Computed values

crystal  space group  case  method  remark  result
ZrMn2Al5  No. 139  -  r²SCAN+SOC  -  magnetocrystalline anisotropy K 0.20 MJ/m³; magnetocrystalline anisotropy (MCA) 0.078 meV per magnetic atom; μ₀H_K 0.97 T; magnetic hardness parameter 0.96; theoretical (BH)_max 56 kJ/m³
Ti2Ni3Zn  No. 164  -  DFT (r2SCAN)  -  elastic modulus 159 GPa; A_U 1.1
BiAuO3  No. 63  -  DFT (r2SCAN)  -  Au NQCC (absolute value) 180 MHz; highest nuclear quadrupole resonance frequency of gold 90.1 MHz
C2/c Bi2Se3O10(100) on Pnma GdAlO3(001)  -  -  r²SCAN+rVV10 with HSE06 band edges  4f levels left out; this method missed its lab check  electron barrier from GdAlO3 into Bi2Se3O10 -2.93 eV
Ba2ZnN2  No. 139  N vacancy (VN), at the allowed chemical potentials that minimize its formation energy  r²SCAN with HSE06 band edges  further charges may be stable  energy of defect formation with the Fermi level at the gap centre -0.40 eV
CaV4O10  No. 25  -  DFT (r2SCAN)  -  cell volume per atom 12.8 Å3/atom
amorphous Si54Ca35La11 oxynitride with 17% N  -  -  r²SCAN+U with HSE06's shift  a learned potential made the glass  theoretical Tauc gap 5.266 eV; refractive index (633 nm) 1.768
Pt(111) on AlPO4(10−12) (berlinite structure)  -  -  r²SCAN+rVV10 with HSE06 band edges  -  E_c − E_F at the interface 3.99 eV